Calculations on a vacant Ga site complexed with interstitial H in wurtzite GaN (space group P6_3mc, #186) (charge -1, spin 1/2, about C1 symmetry, nucleus: Ga with 4 N at 1.94 to 1.95 Å, 4.74 Å from the atom with the most spin) with PBEsol on HSE06 geometries yield a ⁶⁹Ga quadrupolar coupling constant CQ of 2.40 MHz and a Voronoi atomic spin population ρ of 0.003 electrons.

Calculations on a C substitutional on O complexed with a N substitutional on O in β-Ga2O3 (charge 0, spin 1/2, on the O site with 3 Ga at a mean 1.87 Å and the O site with 3 Ga at a mean 1.87 Å, about Cs symmetry, nucleus: Ga with 5 O at 1.94 to 2.10 Å and 1 N at 2.06 Å, 2.94 Å from the atom with the most spin) with DD-PBE0 on HSE06 geometries (remark: this charge is never the stable one) yield a ⁶⁹Ga quadrupolar coupling constant CQ of 14.1 MHz and a Voronoi atomic spin population ρ of 0.000 electrons.

With HSE06, we obtain for a vacant Ga site in monoclinic Ga1 In1 O4 Zn1 (space group P2/m, #10) (Ga and Zn ordered in rows, charge 0, spin 1/2, about C1 symmetry, nucleus: Ga with 4 O at 1.78 to 1.89 Å, 4.01 Å from the atom with the most spin) (remark: the state is in doubt) a ⁶⁹Ga quadrupolar coupling constant CQ of -24.1 MHz, a η_EFG of 0.05 and a Voronoi atomic spin population ρ of 0.000 electrons.